DFT results

[LDA] ZrTiCSe in R3m: calculated band-gap energy = 0.00 eV
[PBEsol] InAl6P4Sb3 in Cm: calculated band-gap energy = 0.26 eV
[HSE12s] ScGe2SbSe5 in P3m1: calculated band-gap energy = 0.00 eV
[evGW0@r2SCAN] Hf3PtS7Te in R3m: calculated band-gap energy = 1.28 eV
[HSE12+SOC] ordered BaZn0.5Cd0.5 in Fm-3m: calculated band-gap energy = 0.00 eV
[HSE06] alpha-thorium orthosilicate: calculated band-gap energy = 6.98 eV
[HSE06] ordered Mg0.25Cd0.75S0.5Se0.5 in R3m: calculated band-gap energy = 0.94 eV
[Hartree-Fock] zinc-blende ZnS in F-43m: calculated band-gap energy = 10.28 eV [experimental value: band gap 3.6 eV (sphalerite)]
[B1WC] Sr4O3 in P-43m: calculated band-gap energy = 1.02 eV
[HSE06+D3(BJ)] beta-V2O5 in P21/m, +1.2% biaxial strain in the (001) plane: calculated band-gap energy = 2.97 eV [experimental value: unstrained V2O5 (Pmmn): band gap 2.1 eV]
[TPSS] In2GaAs3 in P3m1: calculated band-gap energy = 0.00 eV
[ωB97X] krypton (Kr) in Pm-3n, pressure: 3 GPa: calculated band-gap energy = 12.91 eV [experimental value: Kr (solid, Fm-3m) at ambient pressure: band gap 11.7 eV (20 K, optical absorption)]
[r2SCAN0] ZrAs2O6F2 in P-3m1, pressure: 6 GPa: calculated band-gap energy = 6.84 eV
[evGW@r2SCAN] LiBiS2 in R-3m, under biaxial strain of -0.75% in the (0001) plane: calculated band-gap energy = 2.27 eV
[r²SCAN] Si2C3 in I-4m2, pressure: 2.5 GPa: calculated band-gap energy = 1.50 eV
[DD-RSH-CAM] BaCaBiH in P-6m2: calculated band-gap energy = 1.19 eV
[HISS+SOC] MgSnBr6 in R-3, under biaxial strain of -3% in the (0001) plane: calculated band-gap energy = 2.75 eV
[WC] zinc-blende strontia: calculated band-gap energy = 2.48 eV [experimental value: SrO (rock-salt, Fm-3m): band gap 5.9 eV]
[TM] ordered Sc0.2In0.6Al0.2N in R3m: calculated band-gap energy = 0.51 eV
[DD-r2SCANH] Sr2GeN2F2 in P-3m1: calculated band-gap energy = 4.37 eV
[HSE06] MgCd2S3 in P-3m1, under biaxial strain of +4.5% in the (0001) plane: calculated band-gap energy = 1.74 eV
[MN12-SX] Cs3Au2I in Immm, -3% axial strain along [001] at fixed cross-section: calculated band-gap energy = 2.82 eV
[SCAN] CsCu in Pm-3m, on the lattice of CsAu: calculated band-gap energy = 0.25 eV
[HSE06] BaRuRhP2 in I-4m2: calculated band-gap energy = 0.00 eV